formula, symmetry, theory, result
marcasite-type RuP2, -, r²SCAN, static dielectric constant ε_0 28.5
GdCo12B6 (gadolinium cobalt boride), R-3m, "PBEsol, Reuss's bound at 300 K", bulk modulus in the Reuss approximation at 300 K calculated with the PBEsol functional 228.4 GPa
RbIBrCl, P21/m, r2SCAN+rVV10, heat of formation -1.17 eV atom⁻¹
PbGeBr2Cl2, Pm, r2SCAN+rVV10, static dielectric constant ε_0 15.1